silanol-terminated SiO$_{2}$ (α-cristobalite, (101) face) with 4.9 single ≡Si–OH sites per nm², C atom (in C3H9HfO3; bonded to 3 H and O; one of 3 alike) of the adsorbed product of the step O-H* + Hf(OMe)4 → O-Hf(OMe)3* + MeOH, at a coverage of 0.61/nm² by r2SCAN on r2SCAN+rVV10 geometries (remark: the product may have lower forms) => Bader atomic charge q(C) in the electronic ground state 0.54 e, final-state Bader charge of C, including the core-hole charge -0.59 e, ΔN$_{Bader}$ of the adsorbate (core-hole state minus ground state, overestimates charge transfer) 0.10, initial-state ΔBE(C 1s) range across like atoms (max − min) 0.16 eV
Ir(111)-(2×2) with 0.25 ML of O in fcc sites, C atom (bonded to 3 H and Si; one of 3 alike) of intact adsorbed SiMe3Cl, at a coverage of 0.98/nm² by r2SCAN on r2SCAN+rVV10 geometries (remark: at best metastable, as a reacted form is lower) => Bader atomic charge q(C) in the electronic ground state -0.70 e, initial-state ΔBE(C 1s) range across like atoms (max − min) 0.18 eV
half-monolayer (2×1) phase of O in triply coordinated sites on Mo(110), C atom (bonded to H and 2 N; C-N 1.34 Å) of intact adsorbed 1,2,4-triazole, at a coverage of 0.89/nm² by r2SCAN on r2SCAN+rVV10 geometries => Bader atomic charge q(C) in the electronic ground state 1.08 e, final-state Bader charge of C, including the core-hole charge -0.24 e, ΔN$_{Bader}$ of the adsorbate (core-hole state minus ground state, overestimates charge transfer) 0.73
Si(100)-(2×1), with one H on each dimer atom, C atom (in C4H10Al; bonded to 2 H, C and Al; one of 2 alike) of the adsorbed product of the step Si-H* + AlEt3 → Si-AlEt2* + C2H6, coverage 0.85 per nm² by r2SCAN on r2SCAN+rVV10 geometries (remark: the product may have lower forms) => Bader atomic charge q(C) in the electronic ground state -0.67 e, final-state Bader charge of C, including the core-hole charge -1.36 e, ΔN$_{Bader}$ of the adsorbate (core-hole state minus ground state, overestimates charge transfer) 0.21
Al$_{2}$O$_{3}$(0001) (α phase, clean surface), C atom (bonded to H and 2 C) of intact adsorbed thiophene, at a coverage of 0.73/nm² by r2SCAN on r2SCAN+rVV10 geometries => Bader atomic charge q(C) in the electronic ground state 0.05 e, final-state Bader charge of C, including the core-hole charge -1.21 e, ΔN$_{Bader}$ of the adsorbate (core-hole state minus ground state, overestimates charge transfer) 0.10
hydroxylated monoclinic HfO2(-111), with 2.3 terminal OH and 2.3 bridging OH per nm², C atom (in C10H31N5Ta; bonded to 3 H and N; one of 10 alike) of reacted Ta(NMe2)5 (turned into C10H31N5Ta (with H from the slab, on Hf and O)), coverage 0.76 per nm² by r2SCAN on r2SCAN+rVV10 geometries (remark: other products may be lower) => Bader atomic charge q(C) in the electronic ground state 0.36 e, final-state Bader charge of C, including the core-hole charge -0.78 e, ΔN$_{Bader}$ of the adsorbate (core-hole state minus ground state, overestimates charge transfer) 0.10, initial-state ΔBE(C 1s) range across like atoms (max − min) 0.72 eV
clean (0001) surface of ruthenium, C atom (bonded to 2 H and 2 C) of intact adsorbed (2,4-dimethylpentadienyl)(ethylcyclopentadienyl)ruthenium, at a coverage of 0.99/nm² by r2SCAN on r2SCAN+rVV10 geometries (remark: partly dissociated, with a bond stretched by over 18%) => Bader atomic charge q(C) in the electronic ground state 0.06 e